DFT results

Crystal & Case & Theory & Remark & Interatomic potential at 0.8 Å [eV] & Interatomic potential at 0.9 Å [eV] & Interatomic potential at 1 Å [eV] & Interatomic potential at 1.1 Å [eV] & Interatomic potential at 1.2 Å [eV] & Interatomic potential at 1.3 Å [eV] \\
\hline
isolated Br⁰–Hg⁰ atom pair & lowest state found, E(AB) − E(A) − E(B) & scalar-relativistic PBE0 & not checked against measurements & 621.1 & 382.1 & 237.4 & 149.8 & 96.02 & 62.18 \\